Calculated properties

PBEsol run on LiNi3Sn2 (P6/mmm) finished: electron-phonon resistivity at 300 K = 12 micro-ohm cm
r2SCAN run on Lu₃Si₃B₂H (P6̄2m) finished: electron-phonon resistivity at 300 K = 36 micro-ohm cm
r2SCAN run on niobium aluminum telluride (Nb₆AlTe) (Pm3̄) finished: electron-phonon resistivity at 300 K = 189 micro-ohm cm
r2SCAN run on L21-Ni₂TiAl finished: electron-phonon resistivity at 300 K = 42 micro-ohm cm
PBEsol run on nickel palladium silicide (NiPdSi) (P6̄2m) finished: electron-phonon resistivity at 300 K = 19 micro-ohm cm
r2SCAN run on calcium cobalt silicide (CaCo₂Si₂) (I4/mmm) finished: electron-phonon resistivity at 300 K = 12 micro-ohm cm
r2SCAN run on strontium nickel antimonide (SrNiSb) (P6̄m2) finished: electron-phonon resistivity at 300 K = 20 micro-ohm cm
PBEsol run on intermetallic CaAu₄Zn₂ (I4/mmm) finished: electron-phonon resistivity at 300 K = 14 micro-ohm cm
r2SCAN run on NaPd3H2 (P4/mmm) finished: electron-phonon resistivity at 300 K = 18 micro-ohm cm
PBEsol run on LuNiPH (P4/nmm) finished: electron-phonon resistivity at 300 K = 24 micro-ohm cm
r2SCAN run on intermetallic NiAl₅ (I4/mcm) finished: electron-phonon resistivity at 300 K = 14 micro-ohm cm
r2SCAN run on KRh2P2 (I4/mmm) finished: electron-phonon resistivity at 300 K = 20 micro-ohm cm